Computed values

a free-standing (101) film of 6 cation layers cut from tetragonal (P42/nmc) Hf0.5Zr0.5O2 (indexed on a 3.6 × 3.6 × 5.2 Å cell, Hf and Zr in alternate planes, with 2 H2O taken up on each face, doped with 1 Ge for Hf per 45 Å² cell, dopants in the second cation layer at the face with the higher vacuum level before doping) was studied in PBEsol on r²SCAN+rVV10 geometries (remark: not checked against measurements; sensitive to the arrangement of H), where its doping-induced change in the vacuum-level step (face with the higher undoped vacuum level minus face with the lower) equals -0.04 eV.
gaseous LaCl3(PMe3) (name: trichloro(trimethylphosphine)lanthanum) was studied in binary-encounter-Bethe (BEB) theory on Hartree-Fock orbitals with an ωB97M-V threshold (remark: not checked against measurements), where its 10 eV total electron ionisation (EI) cross-section equals 0.0588 Å², its 12 eV total electron ionisation (EI) cross-section equals 0.614 Å², its 15 eV total electron ionisation (EI) cross-section equals 4.00 Å², its 20 eV total electron ionisation (EI) cross-section equals 10.1 Å², its 30 eV total electron ionisation (EI) cross-section equals 18.3 Å² and its 50 eV total electron ionisation (EI) cross-section equals 25.0 Å².
an additional N atom in a-TiN (in one cell, at the highest saddle of the easiest endless path, with nearby atoms N 1.72, Ti 1.92, Ti 2.04, Ti 2.14 Å away) was studied in r²SCAN (remark: a learned potential made the glass), where its Bader charge Q$_B$ of nitrogen equals -1.20 e, its approximate partial atomic volume of nitrogen equals 6.6 Å³ and its maximum atomic displacement in the host (occurring for Ti) equals 1.10 Å.
A surface O atom (bonded to 3 Hf, and to Hf of the adsorbate; 1.1 Å below the adsorbate-free surface's top heavy atom) beside the adsorbed product of the step O-Hf(C5H5)(NMe2)2* + O → O-Hf(C5H5)(NMe2)(NMeCH2)* + OH (earlier: HfCp(NMe2)3 binds at O-H and loses NMe2 as HNMe2) on OH-terminated m-HfO$_2$($\bar{1}$11) (terminal OH: 2.3 nm⁻², bridging OH: 2.3 nm⁻²) (coverage 0.76 per nm²) was studied in r²SCAN ΔSCF on r²SCAN+rVV10 geometries (remark: its lab check passed, but had no case like this; the product may have lower forms), where its O 1s binding energy (referenced to the vacuum level of the adsorbate-free surface, calibrated to one measured line) equals 535.09 eV, its oxygen 1s core-electron binding energy shift (ΔCEBE) from the same level in the substrate equals -0.11 eV, its initial-state component of the O 1s binding energy shift with respect to the substrate line equals -0.08 eV and its O 1s core-level shift from the substrate line (final-state part only) equals -0.03 eV.
Within DLPNO-CCSD(T)/CBS//B3LYP-D4 plus ωB97M-V/SMD solvation, the hydrolysis of the Si–O bond of Si(CH$_3$)F$_2$-OSiH$_3$ (a low-k organosilicate cluster model) in aqueous solution (3 further explicit waters, in pure water, an alternative to the lowest path found, associative path) (remark: this method missed its lab check) is found to have a largest free energy barrier at 25 °C measured from the reactants or any preceding minimum of 92.1 kJ mol⁻¹.
an As dangling-bond defect (Ga2In back-bonded) in the near-interface region of the Al$_2$O$_3$/In$_{0.5}$Ga$_{0.5}$As(110) stack (1.0 Å into the In0.5Ga0.5As from interface 1, the upper (110) face of In0.5Ga0.5As against Al2O3, total charge 0, reaction: among the atoms of As• + HCl, a step that breaks As-Ga, Al-O, Al-O, Al-O, Al-Cl and O-H and forms As-Cl, Ga-O, Al-O, Al-H, O-Al, Al-O and Al-H) was studied in r²SCAN (remark: one path at one site in one model; a more direct path may be much lower; may include a change elsewhere in the stack; not checked against measurements), where its transition-state energy, E$_{TS}$, with the bare neutral dangling bond and HCl in the gas phase as the energy zero equals 2.34 eV.
The band of the antisymmetric C-H stretch of CH3 bonded to O (2 modes per cell) at the reacting site before the step OMe* + H* → MeOH (earlier: MeOH dissociates at a bond to H) on Mo(110) with no preadsorbed species (1.1 nm² cell) was studied in r²SCAN+rVV10, where its mean internuclear distance r of the bonds taking part in the stretch equals 1.093 Å and its axial component of the bond's Cartesian interatomic force constant equals 30.0 eV/Å².
Within PBEsol (partly with r²SCAN force constants) + T-matrix and Boltzmann transport, N$_{O}$ in α-gallium oxide (R$\bar{3}$c) (charge +5, N relaxed off the site, like an interstitial beside a vacancy, no free-carrier scattering, 1e20 defects/cm³) (remark: the same calculation in r2SCAN missed its lab check on dopants that give free carriers; the defect's scattering is probably a little low) is found to have a mean phonon scattering rate at 1.5 THz due solely to defect-induced IFC changes of 24 ns⁻¹, a mean phonon scattering rate at 2 THz due solely to defect-induced IFC changes of 95 ns⁻¹, a mean phonon scattering rate at 3 THz due solely to defect-induced IFC changes of 390 ns⁻¹, a mean phonon scattering rate at 4 THz due solely to defect-induced IFC changes of 240 ns⁻¹, a mean phonon scattering rate at 6 THz due solely to defect-induced IFC changes of 250 ns⁻¹ and a mean phonon scattering rate at 8 THz due solely to defect-induced IFC changes of 270 ns⁻¹.
Within GGA-PBEsol, the band of the Ga-O stretch of OH bonded to Ga (one mode per cell) at the reacting site after the step O-Si(SiCl3)Cl2* + H2O → O-Si(SiCl3)Cl(OH)* + HCl (earlier: Si2Cl6 binds at O-H and loses Cl as HCl; SiCl3 = trichlorosilyl) on amorphous InGaZnO$_4$ with a surface OH density of 6.9 nm⁻² (1.2 nm² cell) (remark: such values missed their lab check in r2SCAN+rVV10; one small patch, and a learned potential made the glass; another conformer than in r2SCAN+rVV10; the product may have lower forms) is found to have a harmonic frequency of 565 cm^-1.
Within HISS, Na$_{C}$ in diamond (carbon) (net spin 1 μB at charge -2 and 0 μB at charge -3) (remark: an unsure charge correction; this method missed its lab check) is found to have a trap level E$_t$ − E$_v$ (2-/3-) of 5.28 eV and a trap depth E$_c$ − E$_t$ (2-/3-) of 0.74 eV.
An O atom (bonded to 1 In and 2 Ga; 2.77 Å from the defect) at an O vacancy (charge 0; the missing O was bonded to 2 In and 2 Ga; nearest metals Ga at 1.6 Å, In at 2.0 Å, In at 2.2 Å, Ga at 2.2 Å and Zn at 3.5 Å) in a-In–Ga–Zn–O with cation ratio In:Ga:Zn = 2:3:1 was studied in HSE06 on r²SCAN geometries (remark: such values missed their lab check; a learned potential made the glass), where its ¹⁷O NMR quadrupolar coupling parameter C_Q equals 3.87 MHz.
Within HISS, a V_O–2H complex near the a-Al$_2$O$_3$/monolayer MoS$_2$ interface (1.5 Å into the amorphous Al2O3 from interface 1) (remark: one site in one model; includes a wider rearrangement of the stack; a lower structure may be missing; the passivant doesn't stay bonded at the defect; an unsure charge correction; not checked against measurements) is found to have a passivation ΔE referenced to molecular H$_2$, midgap Fermi level of single-layer MoS$_2$, negative if exothermic of -1.54 eV.